r²SCAN+rVV10 predicts that tetragonal (P42/nmc) ZrO2 with Si on 6.25% of the cation sites (clamped to the polar phase's (001) plane at +1% biaxial strain, in its own lowest orientation, one quasi-random Zr30Si2O64 cell) (remark: not checked against measurements; the tetragonal cell is distorted, and is tetragonal only on average) has a min(apc, bpc, cpc) of 5.031 Å, an intermediate axis length of the pseudocubic unit cell of 5.099 Å and a longest pseudocubic axis of 5.359 Å.

r²SCAN predicts that Mg-doped monoclinic ZrO₂ (P21/c) with Mg on 6.25% of cation sites and charge-compensating vacancies on 3.12% of O sites (cell and ions relaxed to zero stress, single Zr₃₀Mg₂O₆₂ SQS cell) (remark: not checked against measurements) has a min(apc, bpc, cpc) of 5.158 Å, an intermediate axis length of the pseudocubic unit cell of 5.192 Å and a longest pseudocubic axis of 5.326 Å.

r²SCAN+rVV10 gives co-substituted orthorhombic ZrO₂ (space group Pbcn, No. 60) with 12.5% Sc occupancy of the cation sites and 6.25% F occupancy of the anion sites (cell and ions relaxed to zero stress, single Zr₂₈Sc₄O₆₀F₄ SQS cell) (remark: not checked against measurements) a min(apc, bpc, cpc) of 5.009 Å, an intermediate axis length of the pseudocubic unit cell of 5.197 Å and a longest pseudocubic axis of 5.632 Å.

r²SCAN+rVV10 predicts that monoclinic (P21/c) ZrO2 with La on 12.5% of the cation sites and Ta on 12.5% of the cation sites (stress-free, one quasi-random Zr24La4Ta4O64 cell) (remark: not checked against measurements) has a min(apc, bpc, cpc) of 5.167 Å, an intermediate axis length of the pseudocubic unit cell of 5.280 Å and a longest pseudocubic axis of 5.300 Å.